| compound | system | method | remark | segregation energy from a substitutional site in bulk CoSi2 (negative if bound) [eV] |
|---|---|---|---|---|
| C1 (CaF2-type) CoSi₂ with Ta substituted on Co sites at the Σ11 (113)[11̄0] symmetric tilt grain boundary | one Co atom replaced by solute per 0.94 nm² of GB, 1.3 Å from the boundary plane | r²SCAN | not checked against measurements | -1.65 |